DFT results

crystal & space group & measured & theory & result \\
\hline
ScWO$_{4}$ & No. 8 & - & r²SCAN+U & density 6.90 g/cc \\
Al$_{3}$BN$_{4}$ & No. 31 & - & r²SCAN & enthalpy of formation -1.4 eV per atom \\
PtSbP & No. 198 & - & GGA-PBE & mean atomic volume 19 Å3/atom \\
Li4GeS4 & I-4 & Li4GeS4 (orthorhombic, Pnma): density 2.248 g/cm³ (X-ray density) & r²SCAN & density 2.09 g/cc; cohesive energy per atom 3.61 eV per atom \\
Ca3Ru2Tc2O12 & P1 & - & r²SCAN & site magnetic moment (max.) 1.26 μ_B; μ_0M_s 0.00 T \\
Sc$_{2}$O$_{2}$(SO$_{4}$) & No. 81 & - & r²SCAN & mean atomic volume 11 Å3/atom \\
Rb$_{3}$SbS$_{4}$ & No. 217 & - & r²SCAN & computed band gap E$_{g}$ 2.7 eV \\
Sr$_{2}$I$_{3}$ & No. 186 & - & r²SCAN+rVV10 & mean atomic volume 40 Å3/atom \\
La$_{2}$SeI$_{4}$ & No. 12 & - & r²SCAN+rVV10 & enthalpy of formation -1.9 eV per atom \\
Ge2VO6 & P42/mnm & - & r²SCAN+U & computed band gap E$_{g}$ 1.7 eV \\
CsDyMg$_{2}$S$_{4}$ & No. 166 & - & r²SCAN+rVV10 & mean atomic volume 24 Å3/atom \\
Zr$_{6}$CuSn & No. 225 & - & GGA-PBEsol & enthalpy of formation -0.2 eV per atom \\
hexagonal Cs$_{2}$AgCrCl$_{6}$ & - & - & r²SCAN & site magnetic moment (max.) 2.77 μ_B; μ_0M_s 0.00 T; E(lowest non-FM order) − E(FM) -1 meV per magnetic atom \\
Mn$_{4}$NF$_{5}$ & No. 5 & - & r²SCAN+U & density 4.17 g/cc; decomposition energy ΔE$_{d}$ (compound minus competing phases) 128 meV per atom \\
barium carbonate & No. 225 & - & HSE & net magnetization 0.0 μB/atom \\
olivine-type Ca$_{2}$SnS$_{4}$ & - & - & r²SCAN & mean atomic volume 27 Å3/atom \\
Zr$_{6}$FeTe$_{2}$ & No. 189 & - & r²SCAN & density 7.41 g/cc; decomposition energy ΔE$_{d}$ (compound minus competing phases) -4 meV per atom; cohesive energy per atom 5.36 eV per atom; D(E$_{F}$) 0.68 per eV per atom \\
RbMnO$_{2}$ & No. 62 & - & GGA-PBE & site magnetic moment (max.) 2.87 μ_B; μ_0M_s 0.00 T; E(lowest non-FM order) − E(FM) -34 meV per magnetic atom \\
KNb$_{2}$Se$_{4}$ & No. 25 & - & r²SCAN+rVV10 & enthalpy of formation -1.2 eV per atom \\
LuBiTa$_{2}$O$_{8}$ & No. 82 & - & r²SCAN & mean atomic volume 13 Å3/atom \\
bismuth bromide & No. 62 & - & r²SCAN+rVV10 & lattice energy (E$_{latt}$) 122.7 kJ mol⁻¹ \\
Eu$_{3}$SiO & No. 62 & - & GGA-PBE & density 7.03 g/cc; decomposition energy ΔE$_{d}$ (compound minus competing phases) -13 meV per atom; cohesive energy per atom 4.11 eV per atom; D(E$_{F}$) 0.42 per eV per atom \\
Li3TaO4 & P63mc & - & the Bethe-Salpeter equation (on r²SCAN's bands) & BSE-calculated electron–hole binding energy of the lowest-lying spin-singlet exciton 1.969 eV; E(first bright exciton) − E(S$_{1}$) 209 meV; offset above S$_{1}$ of the lowest singlet exciton that is not optically dark 20 meV; total oscillator strength of the lowest bright exciton 0.43 per nm³; polarization-maximized oscillator strength of the lowest bright excitonic transition 1.3 per nm³; exciton singlet–triplet splitting 487.7 meV \\
Fe$_{6}$Pd$_{6}$Pt & No. 148 & - & GGA-PBE & net magnetization 1.5 μB/atom \\
ErIr2Si2 & I4/mmm & - & r²SCAN & mean atomic volume 16 Å3/atom \\
RbZn4TlSb4 & I4 & - & r²SCAN & density 6.43 g/cc; decomposition energy ΔE$_{d}$ (compound minus competing phases) 36 meV per atom; cohesive energy per atom 2.06 eV per atom; D(E$_{F}$) 0.50 per eV per atom \\
NaNiMn$_{2}$O$_{6}$ & No. 63 & - & r²SCAN & site magnetic moment (max.) 2.47 μ_B; μ_0M_s 0.00 T \\
BiCdS$_{2}$Br & No. 12 & - & HSE & computed band gap E$_{g}$ 2.6 eV \\
Hg$_{3}$S$_{2}$ & No. 2 & - & HSE06+D3 & computed smallest valence-to-conduction band separation at the same k-point 1.62 eV; bandgap calculated with spin–orbit coupling (SOC) 0.99 eV; density 9.22 g/cc; decomposition energy ΔE$_{d}$ (compound minus competing phases) 36 meV per atom \\
Cs$_{3}$LiPt$_{2}$Se$_{4}$ & No. 71 & - & vdW-DF-cx & net magnetization 0.0 μB/atom \\
SbSeOF$_{7}$ & No. 1 & - & r²SCAN+D3 & mean atomic volume 15 Å3/atom \\
K2PdI4 & P4/mmm & - & HSE & computed smallest valence-to-conduction band separation at the same k-point 1.92 eV \\